DFT results

At the PBEsol level, Ge3TeSe2 (P-3m1) shows a share of the equilibrium shape on its main form of face of 85 % and an elongation of the equilibrium shape of 1.
At the r2SCAN level, KSrNb2O6 (P4/mmm) (remark: 53% if the elements aren't told apart) shows a share of the equilibrium shape on its main form of face of 43 %.
At the PBEsol level, TiTa3Nb2 (Cmmm) (face: (1 1 0)) (remark: 56% if the elements aren't told apart) shows a share of the equilibrium shape on its main form of face of 37 %.
According to r2SCAN, ZrMoAl (Amm2) (remark: 38% if the elements aren't told apart) has a share of the equilibrium shape on its main form of face of 25 %.
According to r2SCAN, Y2GaGe (P21/m) (remark: 66% if the elements aren't told apart) has a share of the equilibrium shape on its main form of face of 33 %.
According to r2SCAN, Zr3SnO8 (P1) has a share of the equilibrium shape on its main form of face of 23 % and a flatness of the equilibrium shape of 1.17.
At the r2SCAN level, HfTi3N4 (Cmmm) (remark: 100% if the elements aren't told apart) shows a share of the equilibrium shape on its main form of face of 67 %.
At the r2SCAN+rVV10 level, Sc3GeSe2 (Immm) (remark: 85% if the elements aren't told apart) shows a share of the equilibrium shape on its main form of face of 51 %.
At the r2SCAN+rVV10 level, HgCdSn2Sb4 (I-4) (remark: 33% if the elements aren't told apart) shows a share of the equilibrium shape on its main form of face of 18 %.
According to r2SCAN, Ni4GeSi3 (P21/m) (remark: 21% if the elements aren't told apart) has a share of the equilibrium shape on its main form of face of 15.3 %.
According to r2SCAN, Ta5Co (C2/m) (remark: 62% if the elements aren't told apart) has a share of the equilibrium shape on its main form of face of 20 %.
At the r2SCAN level, Sc2TiN3 (Immm) (remark: 100% if the elements aren't told apart) shows a share of the equilibrium shape on its main form of face of 66 %.
According to r2SCAN, Ti5ON4 (Immm) (remark: 88% if the elements aren't told apart) has a share of the equilibrium shape on its main form of face of 62 %.
According to r2SCAN, Y4CO3 (P2/c) (remark: 37% if the elements aren't told apart) has a share of the equilibrium shape on its main form of face of 20 %.
According to r2SCAN, Fe2Co2Ge (R-3m) (remark: 60% if the elements aren't told apart) has a share of the equilibrium shape on its main form of face of 34 %.
At the r2SCAN level, ScZr2N3 (Immm) (remark: 100% if the elements aren't told apart) shows a share of the equilibrium shape on its main form of face of 67 %.
According to r2SCAN+rVV10, Cu8Ge (Cmcm) (remark: 40% if the elements aren't told apart) has a share of the equilibrium shape on its main form of face of 25 %.
According to r2SCAN+rVV10, HgIn4Te3 (P2/c) (remark: 66% if the elements aren't told apart) has a share of the equilibrium shape on its main form of face of 43 %.
At the r2SCAN level, Mn4Rh2As3 (Amm2) (remark: 75% if the elements aren't told apart) shows a share of the equilibrium shape on its main form of face of 38 %.
According to r2SCAN+rVV10, Li2Cu3Ge (R-3m) (remark: 43% if the elements aren't told apart) has a share of the equilibrium shape on its main form of face of 28 %.
At the r2SCAN+rVV10 level, Er5GaS4 (I4/m) (remark: 87% if the elements aren't told apart) shows a share of the equilibrium shape on its main form of face of 54 %.
At the r2SCAN+rVV10 level, PbAc4Se3 (I4/mmm) (remark: 91% if the elements aren't told apart) shows a share of the equilibrium shape on its main form of face of 63 %.
At the r2SCAN level, Mg2TaIr3 (Cmmm) (remark: 66% if the elements aren't told apart) shows a share of the equilibrium shape on its main form of face of 39.8 %.
At the r2SCAN level, PtAg5 (P-3m1) (remark: 63% if the elements aren't told apart) shows a share of the equilibrium shape on its main form of face of 41 %.